Calculated properties

Tb4Nb2O11 (space group #3)
functional: PBE
volume: 13.7 Å³/atom